First-principles data

DFT (r2SCAN) predicts that Li6PCl3 [P3m1, No. 156] has an energy of formation of -1.5 eV per atom.

DFT (r2SCAN) predicts that BaSnH (barium tin hydride) [Cmcm, No. 63] has an energy of formation of -0.6 eV per atom.

r2SCAN+rVV10 predicts that Zn2Se4O9 [C2, No. 5] has an energy of formation of -1.0 eV per atom.

DFT (r2SCAN) gives Th2BeAl2Ge (thorium beryllium aluminum germanide) [Imm2, No. 44] an energy of formation of -0.6 eV per atom.

r2SCAN+U predicts that Sr2MgMoO6 [P21/c] has an energy of formation of -2.9 eV per atom.

DFT (r2SCAN) gives Zn2Li9P2F7 [P4/nmm, No. 129] an energy of formation of -2.4 eV per atom.

hybrid DFT (HSE06) predicts that MgLi4SeS2 [I-4m2, No. 119] has an energy of formation of -1.4 eV per atom.

r2SCAN+U+rVV10 predicts that InCrO3 (indium chromium oxide) [R3c, No. 161] has an energy of formation of -2.1 eV per atom.

DFT (r2SCAN) gives BaP2TeO8 [C2/m] an energy of formation of -2.3 eV per atom.

r2SCAN+rVV10 predicts that NaSn4P3O12 [R3c, No. 161] has an energy of formation of -2.1 eV per atom.

HSE06+D3 gives GaSiSe3 [R-3] an energy of formation of -0.5 eV per atom.

r2SCAN+rVV10 gives Tl2ZnAlTe5 [Imm2] an energy of formation of -0.3 eV per atom.

DFT (r2SCAN) gives LaPd2P2 [I4/mmm] an energy of formation of -1.1 eV per atom.

DFT (r2SCAN) gives MgIrH [P4/mmm] an energy of formation of -0.3 eV per atom.

r2SCAN+rVV10 predicts that Ca3PdO4 [Immm] has an energy of formation of -2.6 eV per atom.

r2SCAN+rVV10 gives Ca3LiSiCl3 [Pm-3m, No. 221] an energy of formation of -1.7 eV per atom.